Ti5RhPd4 [P4/mmm]; r2SCAN-L (remark: doubtful: it includes the strain energy of another functional's geometry); E<sub>f</sub>: -0.5 eV/atom
Ta<sub>2</sub>WTe<sub>6</sub> [C2/m, monoclinic]; PET-MAD-S 1.6 (machine-learned potential) (remark: doubtful: it includes the strain energy of another functional's geometry); E<sub>f</sub>: -0.3 eV/atom
tantalum dioxide [I4<sub>1</sub>/a, tetragonal]; r2SCAN+rVV10 (remark: doubtful: it includes the strain energy of another functional's geometry); E<sub>f</sub>: -2.9 eV/atom
Cs<sub>2</sub>AgCuCl<sub>6</sub> [I4/mmm, tetragonal]; PBEsol; E<sub>f</sub>: -1.2 eV/atom
Ta<sub>2</sub>Ge [I4/mcm, tetragonal]; PBEsol; E<sub>f</sub>: -0.3 eV/atom
Li2CaBr4 [C2/m]; PBEsol; E<sub>f</sub>: -1.9 eV/atom
Ca<sub>4</sub>Mg<sub>5</sub>Sc [P4/mmm, tetragonal]; PBEsol; E<sub>f</sub>: -0.1 eV/atom
BaPdS<sub>2</sub> [Cmcm, orthorhombic]; SevenNet-0+D3(BJ) (machine-learned potential); E<sub>f</sub>: -1.3 eV/atom
BaLaSiGe [Cmc2<sub>1</sub>, orthorhombic]; MACE-MPA-0 (machine-learned potential); E<sub>f</sub>: -0.6 eV/atom
FePt5Ni6 [Immm]; PBEsol; E<sub>f</sub>: -0.1 eV/atom
BaZnIn<sub>3</sub> [I4mm, tetragonal]; SCAN+rVV10 (remark: doubtful: it includes the strain energy of another functional's geometry); E<sub>f</sub>: -0.5 eV/atom
NbVB [I4/mmm, tetragonal]; HSE06 (remark: doubtful: it includes the strain energy of another functional's geometry); E<sub>f</sub>: -0.7 eV/atom
Hf<sub>5</sub>Te<sub>6</sub>Se<sub>2</sub> [C2/m, monoclinic]; PBEsol; E<sub>f</sub>: -0.9 eV/atom
Mg<sub>2</sub>Cd<sub>5</sub>HgS<sub>8</sub> [Fmm2, orthorhombic]; PET-MAD-S 1.6 (machine-learned potential); E<sub>f</sub>: -1.0 eV/atom
FeTaNbS6 [P1]; BEEF-vdW; E<sub>f</sub>: -0.9 eV/atom
ordered TaSe<sub>1.25</sub>S<sub>0.75</sub> [Cm, monoclinic]; r²SCAN (remark: doubtful: it includes the strain energy of another functional's geometry); E<sub>f</sub>: -1.0 eV/atom
Rb<sub>2</sub>NbBr<sub>2</sub>I<sub>4</sub> [C2/m, monoclinic]; PBEsol (remark: doubtful: a missing or small moment may come from starting with too little spin, or none); E<sub>f</sub>: -1.2 eV/atom
InGa<sub>2</sub>Al<sub>2</sub>Sb<sub>5</sub> [Cm, monoclinic]; PBEsol; E<sub>f</sub>: -0.1 eV/atom
Ag3AuIn8 [Ibam]; r²SCAN; E<sub>f</sub>: -0.1 eV/atom
Fe<sub>8</sub>Pt [I4/mmm, tetragonal]; PBEsol; E<sub>f</sub>: 0.0 eV/atom
NiNb2S6 [C2/m], sheet, 1 layer; rVV10; E<sub>f</sub>: -0.9 eV/atom
TiMo8 [I4/mmm]; r²SCAN; E<sub>f</sub>: -0.1 eV/atom
YNi<sub>2</sub>SiP [I4mm, tetragonal]; HSE06 (remark: doubtful: it includes the strain energy of another functional's geometry); E<sub>f</sub>: -1.1 eV/atom
MgAu8Al2 [C2/m]; PBEsol; E<sub>f</sub>: -0.3 eV/atom
YURh<sub>4</sub>B<sub>4</sub>C<sub>2</sub> [Cmmm, orthorhombic]; AM05 (remark: doubtful: it includes the strain energy of another functional's geometry); E<sub>f</sub>: -0.5 eV/atom
Sr<sub>2</sub>OSe [Cmcm, orthorhombic]; LDA (remark: doubtful: it includes the strain energy of another functional's geometry); E<sub>f</sub>: -2.4 eV/atom
CaAuAs [P6<sub>3</sub>mc, hexagonal]; TM (remark: doubtful: it includes the strain energy of another functional's geometry); E<sub>f</sub>: -0.8 eV/atom
Pb<sub>2</sub>CdSeTe<sub>2</sub> [Imm2, orthorhombic]; LDA (remark: doubtful: it includes the strain energy of another functional's geometry); E<sub>f</sub>: -0.3 eV/atom
CdGaSbSe [R3m, rhombohedral]; PBEsol; E<sub>f</sub>: -0.3 eV/atom
Zn<sub>5</sub>S<sub>2</sub>SeTe<sub>2</sub> [I-4m2, tetragonal]; r2SCAN+rVV10; E<sub>f</sub>: -0.7 eV/atom
Hf<sub>2</sub>TaS<sub>3</sub>Se<sub>3</sub> [R3, rhombohedral], two-dimensional (2D) nanosheet, layer number N = 1; r2SCAN+D3(BJ); E<sub>f</sub>: -1.4 eV/atom
MgSnSi<sub>2</sub>O<sub>6</sub> [R3, rhombohedral]; LDA (remark: doubtful: it includes the strain energy of another functional's geometry); E<sub>f</sub>: -2.7 eV/atom